Simulation summary

We ran r2SCAN+D4 on tetragonal InAl4N2P3 in No. 119 and found that its atomic volume is 16.4 Å3/atom.

We ran r2SCAN on cubic MgIrNiGa in No. 216 and found that its atomic volume is 13.4 Å3/atom.

We ran HSE06 on NaCl-type terbium monotelluride (+1% biaxial strain in the (110) plane) and found that its magnetization M is 3.12 μB per atom.

When Ba3SnO5 in P-43m is calculated with PBEsol (remark: doubtful), the harmonic mean of the directional hole effective masses is 1.034 mₑ.

We ran PBEsol on monoclinic Na3CrH6 in No. 12 (-1% biaxial strain in the (001) plane) and found that its atomic volume is 10.9 Å3/atom.

We ran PBEsol on orthorhombic Rb2AgCl in No. 63 and found that its isotropic shear modulus μ (Hill approximation) is 6.64 GPa, its Hill-averaged Young's modulus is 16.82 GPa, its Hill-averaged Poisson ratio is 0.267, its aggregate compressional wave velocity VP is 2.449 km s⁻¹, its vt (polycrystal) is 1.380 km s⁻¹ and its ΘD (elastic) is 136.6 K.

When ZnAl2SnO6 in R3 is calculated with HSE06, the computed band gap is 4.59 eV.

We ran r2SCAN+rVV10 on trigonal InAsSSe2 in No. 156 and found that its atomic volume is 23.4 Å3/atom.

We ran r2SCAN+D3(BJ) on orthorhombic Br (bromine) in No. 64 (at 2 GPa) and found that its computed band gap is 1.57 eV.

When orthorhombic Hg5SnSe4Te2 in No. 25 is calculated with MS-B86bl, the electronic DOS in a window of about ±0.4 eV centered on the Fermi energy is 0.469 states/eV per atom.

When tetragonal BaZn2Bi2 in No. 139 (+1% uniaxial strain along [110]) is calculated with MACE-MPA-0 (machine-learned potential), the atomic volume is 29.2 Å3/atom.

We ran HISS on trigonal BaBi2Se6 in No. 162 and found that its computed band gap is 0.00 eV.

When orthorhombic In3BP2As2 in No. 35 is calculated with PBEsol, the atomic volume is 22.5 Å3/atom.

We ran r2SCAN on tetragonal Ni5Au in No. 123 and found that its mass per unit volume is 11.50 g/cc, its average distance from each atom to its closest neighbor is 2.461 Å, its lattice parameter along the a axis is 2.611 Å, its length of lattice vector c is 10.38 Å and its avg. NN distance at the Ni site (12 neighbors) is 2.535 Å.

We ran PBEsol on rhombohedral Pb3Sn2S2Te3 in No. 160 and found that its ΔEf is -0.39 eV/atom.

We ran SCAN+rVV10 on cubic CaInBr6 in No. 225 and found that its computed band gap is 0.00 eV.